Calculations on an H atom (of a hydroxyl; nearest O at 0.967 and 2.60 Å; its O has Ga at 1.86 Å (which has 4 O), In at 2.20 Å (5 O)) at interstitial H (charge -1; as a hydroxyl; nearest metals Ga at 2.5 Å, In at 2.7 Å, Zn at 3.0 Å, In at 3.4 Å and In at 3.5 Å) in non-crystalline InGaZnO4 formed by cooling at 270 kelvin per picosecond with r²SCAN (remark: such values missed their lab check, which had only other elements; a learned potential made the glass; it may ionize in a larger cell; metals trap two of the electrons, and in HSE06 such forms are almost never as stable as charge +1) yield a quadrupole coupling C_Q of ²H of 0.297 MHz and a field-gradient asymmetry η of 0.07.